rutile HfO2, neutral vacant Hf site, 24-atom cell, O-rich / MACE-MPA-0 (machine-learned potential) / defect formation enthalpy ΔHf 5.5 eV